{"formula": "displacement of H2O from [IrCl4(H2O)2]⁻ by Cl⁻ to form [IrCl5(H2O)]²⁻ in water", "xc": "ωB97M-V/SMD//B3LYP-D4 with 12 explicit outer waters plus a DLPNO-CCSD(T) correction found without them", "remark": "the same calculation in ωB97M-V/SMD missed its lab check; the method's mean absolute error on like measurements is 2.3 log units", "log10 of the binding constant at 25 °C": -0.9}
{"formula": "gaseous SiCl2", "case": "name: silicon dichloride", "xc": "B2GP-PLYP-D3(BJ)//ωB97X-D3(BJ)", "vertical ionization energy [eV]": 9.98, "adiabatic ionization energy [eV]": 9.50, "adiabatic electron affinity [eV]": 1.17}
{"formula": "Si(111), with one H on each top Si atom", "case": "band of the Si-H stretch of SiH bonded to three Si (3 modes per cell) at the reacting site after the step Si-H* + MoO2Cl2 → Si-MoO2Cl* + HCl, 1.2 nm² cell", "xc": "r2SCAN+rVV10", "remark": "the product may have lower forms", "harmonic wavenumber (intensity-weighted mean) [cm-1]": 2171, "anharmonic wavenumber (Morse estimate) [cm-1]": 2092, "harmonic wavenumber with D in place of H [cm-1]": 1561}
{"formula": "amorphous phase of In-Ga-Zn-O with 2:2:1 cation stoichiometry", "case": "O atom (of a hydroxyl; neighbours Zn at 2.05 Å (which has 4 O), In at 2.21 Å (5 O), Zn at 2.21 Å (5 O); H at 0.986 Å; 0.99 Å from the defect) at interstitial H (charge -1; as a hydroxyl; nearest metals Zn at 2.5 Å, In at 2.7 Å, In at 2.8 Å, Ga at 2.9 Å and Zn at 2.9 Å)", "xc": "r2SCAN", "remark": "such values missed their lab check; a learned potential made the glass; it may ionize in a larger cell; metals trap two of the electrons, and in HSE06 such forms are almost never as stable as charge +1; includes a lasting rearrangement of the glass", "quadrupole coupling C_Q of ¹⁷O [MHz]": -5.45, "field-gradient asymmetry η": 0.70}
{"formula": "α-quartz silica", "sg": "P3_221, No. 154", "case": "Cu–Al complex (Cu_{i}–Al_{Si}), charge -1, spin 1/2, about C2 symmetry, nucleus: Cu with 2 O at 2.07 Å and 1 Si at 2.30 Å, part of the defect and with the most spin", "xc": "PBEsol on HSE06 geometries", "remark": "transition-metal guests' couplings missed their lab check; this charge is never the stable one; much of the isotropic part may be the PAW potential's error; the orbital term is left out, and may be large", "isotropic ⁶³Cu hyperfine coupling a [MHz]": 3308}
{"formula": "bare W(110)", "case": "reaction MoO2Cl2 → MoO2Cl* + Cl* at a full inhibitor layer of 3-hexyne (bound by hexyne → C6H9* + ½ H2; 3.4 per nm²), 1.48 nm² cell, gas at 10 Pa", "xc": "transition-state theory on r2SCAN+rVV10", "remark": "not checked against measurements; from a constrained structure, not a true saddle; the top may be a constrained point on the way into the layer; with estimated vibrations", "log10 of the prefactor of the reaction from the adsorbed state in s⁻¹ (400 °C)": 12.2, "log10 of the rate constant of the reaction from the adsorbed state in s⁻¹ (400 °C)": 8.2}
{"formula": "(001)-oriented ferroelectric KNbO3 film (P4mm) sandwiched between short-circuited TiC(001) electrodes", "case": "16 cation planes thick, ending in NbO2 below and KO above, rock-salt TiC strained to fit the film, abrupt single-domain model, polarized toward the top interface", "xc": "r2SCAN+rVV10", "remark": "not checked against measurements; the electrode is strained by up to 8.1%; carriers spilled into the film in r2SCAN+rVV10, so barriers and fields reflect a pinned band edge, not the interface", "out-of-plane zero-field polarization of the structure in the film's middle [μC/cm²]": 26.8}
{"formula": "gas-phase reaction Hf(OMe)4(PMe3) → Hf(OMe)4 + PMe3", "xc": "ωB97M(2)//PBE0-D3(BJ)", "remark": "not checked against measurements", "bond dissociation enthalpy at 298 K [kJ/mol]": 49.3}
{"formula": "2H-aluminum nitride", "case": "H–Mg complex (H_{i}–Mg_{Al}), charge 0, atom: N with 1 H at 1.03 Å, 3 Al at 1.95 to 1.96 Å and 1 Mg at 2.13 Å, 1.0 Å from the defect", "xc": "r2SCAN ΔSCF", "remark": "such values missed their lab check", "core-level N 1s binding-energy shift (relative to the perfect crystal) [eV]": 1.58, "initial-state part of the N 1s shift (relative to the perfect crystal) [eV]": 1.31, "final-state (screening) part of the N 1s shift (relative to the perfect crystal) [eV]": 0.27}
{"formula": "initially pristine α-Al2O3(0001) after substitution of 2 F for each of 2.9 O atoms per nm²", "case": "reaction O(surface) + F2(g) → 2 F(surface) + 1/2 O2(g), 1.37 nm² cell", "xc": "rev-vdW-DF2//r2SCAN+rVV10", "remark": "not checked against measurements", "mean reaction energy (from zero up to this coverage) [eV]": -5.74}
{"formula": "gaseous SiCl4(PMe3)", "case": "name: tetrachloro(trimethylphosphine)silicon", "xc": "ωB97M-V//ωB97X-D3(BJ)", "root-mean-square radius of the extra electron's orbital in the relaxed anion [Å]": 2.3}
{"formula": "amorphous In-Ga-Zn oxide (In:Ga:Zn = 1:1:2)", "case": "O atom (bonded to 2 In and 1 Zn at 1.95 to 2.18 Å), defect-free, quenched sample 5", "xc": "r2SCAN", "remark": "such values missed their lab check; a learned potential made the glass", "quadrupole coupling C_Q of ¹⁷O [MHz]": 4.80, "field-gradient asymmetry η": 0.19}
{"formula": "am-Ga2O3", "case": "Ga atom (bonded to 5 O; 3.94 Å from the defect) at an O vacancy (charge 0; the missing O was bonded to 3 Ga; nearest metals Ga at 1.3 Å, Ga at 1.7 Å, Ga at 2.4 Å, Ga at 3.3 Å and Ga at 3.7 Å)", "xc": "LAK on r2SCAN geometries", "remark": "such values missed their lab check; a learned potential made the glass", "quadrupole coupling C_Q of ⁷¹Ga [MHz]": -7.8}
{"formula": "amorphous phase of In-Ga-Zn-O with 4:1:1 cation stoichiometry", "case": "In atom (neighbours O at 2.12, 2.15, 2.17, 2.26 and 2.30 Å; nearest metal Ga at 3.23 Å; 1.9 Å from the defect) at an O vacancy holding one H (charge 0; as H on metal; the missing O was bonded to 3 In and 1 Zn; nearest metals In at 1.9 Å, Ga at 1.9 Å, In at 2.5 Å, In at 3.0 Å and Zn at 3.0 Å)", "xc": "LAK on r2SCAN geometries", "remark": "not checked against measurements; a learned potential made the glass; the structure isn't a minimum in HSE06; it may ionize in a larger cell; the isotropic part lacks core polarization; this form is never the stable one in HSE06", "isotropic ¹¹⁵In hyperfine coupling [MHz]": 1150, "principal ¹¹⁵In hyperfine value (smallest in size) [MHz]": 1095, "principal ¹¹⁵In hyperfine value (middle in size) [MHz]": 1100, "principal ¹¹⁵In hyperfine value (largest in size) [MHz]": 1256}
{"formula": "polar orthorhombic (Pca21) ZrO2 with Ti on 6.25% of the cation sites", "case": "(111) film at 0% biaxial strain, one quasi-random Zr30Ti2O64 cell, single domain, axis 1 the long one and 3 along the polarization as counted from fluorite", "xc": "LDA", "remark": "not checked against measurements", "piezoelectric constant e33 [C/m²]": -1.96, "piezoelectric constant e31 [C/m²]": -1.68, "piezoelectric constant e32 [C/m²]": -2.00, "piezoelectric constant e15 [C/m²]": -0.31, "piezoelectric constant e24 [C/m²]": 0.81}
{"formula": "reactant complex of the gas-phase reaction MoH2Cp2 + Si(OH)2(OSiH3)2 → MoH(OSi(OH)(OSiH3)2)Cp2 + H2", "case": "singlet; second reactant: a molecular model of a geminal silanol; surface modeled: silica", "xc": "ωB97M-V//ωB97X-D3(BJ)", "remark": "not checked against measurements", "enthalpy at 298 K relative to the separated reactants [kJ/mol]": -47.9}
{"formula": "pre-abstraction complex for MoF6 + H → MoF5 + HF (gas phase)", "case": "doublet", "xc": "ωB97X-D3(BJ)", "Mo-F distance (bond that the reaction breaks) [Å]": 1.82, "Mo-F Mayer bond order (bond that the reaction breaks)": 0.97, "H-F distance (bond that the reaction forms) [Å]": 3.51, "H-F Mayer bond order (bond that the reaction forms)": 0.00}
{"formula": "non-crystalline In-Ga oxide of metal composition In:Ga = 1:1", "case": "O atom (bonded to 2 In and 1 Ga; to 2 In and 2 Ga without the defect; 1.57 Å from the defect) at an O vacancy holding two H (charge +2; as one H on metal and a hydroxyl; the missing O was bonded to 1 In and 2 Ga; nearest metals In at 2.0 Å, Ga at 2.2 Å, Ga at 2.2 Å, Ga at 3.2 Å and In at 3.3 Å)", "xc": "LAK on r2SCAN geometries", "remark": "such values missed their lab check; a learned potential made the glass; the structure isn't a minimum in HSE06", "quadrupole coupling C_Q of ¹⁷O [MHz]": 3.08}
{"formula": "MoO2(NH2)* decomposition to MoO2(NH)* + H* over Mo/N-terminated β-Mo2N(001)", "xc": "harmonic transition-state theory on rev-vdW-DF2", "remark": "this method missed its lab check on barriers", "log10 of the forward rate constant in s⁻¹ (200 °C)": 1.4, "log10 of the forward rate constant in s⁻¹ (300 °C)": 3.6, "log10 of the forward rate constant in s⁻¹ (400 °C)": 5.1, "log10 of the backward rate constant in s⁻¹ (300 °C, per site at unit coverages)": 2.7}
{"formula": "gaseous Ti(NEt2)2", "case": "name: bis(diethylamido)titanium", "xc": "ωB97X-D3(BJ)", "zero-point energy [eV]": 7.551}
{"formula": "bare Cu(111) slab", "case": "reaction SiMe2(nBu)(NMe2) → SiMe2(nBu)* + NMe2* (SiMe2(nBu)(NMe2) = butyl(dimethylamino)dimethylsilane), 1.48 nm² cell", "xc": "r2SCAN+rVV10", "Si-N distance at the transition state (a bond that the reaction breaks) [Å]": 2.47, "lower bound on the transition state's imaginary frequency [cm-1]": 196}
{"formula": "h-BN", "sg": "P63/mmc", "case": "interstitial Mn", "xc": "DD-RSH-CAM", "remark": "a lower state may be missing; a further charge may be stable; this method missed its lab check", "highest stable charge [e]": 2, "lowest stable charge [e]": -1}
{"formula": "Me-amd adsorbed on Ru(10-15)", "case": "Me-amd: N,N'-dimethylacetamidinate", "xc": "rev-vdW-DF2", "net Bader charge on the adsorbate [e]": -0.33, "work function change on adsorption (one adsorbate per 1.35 nm²) [eV]": -0.84, "highest harmonic wavenumber of the adsorbate [cm-1]": 3057}
{"formula": "Σ21 (4-21)[11-2] symmetric tilt grain boundary in diamond-cubic C", "xc": "r2SCAN", "remark": "not checked against measurements", "work of separation to the crystal's plain, relaxed faces [J/m²]": 5.89, "work of cleaving the perfect crystal on the boundary's planes [J/m²]": 10.18}